Calculated properties

Crystal & Space group & Method & Magnetic moment [μB per atom] \\
\hline
CeZnF$_6$ & Fm$\bar{3}$m, no. 225 & r²SCAN+U & 0.00 \\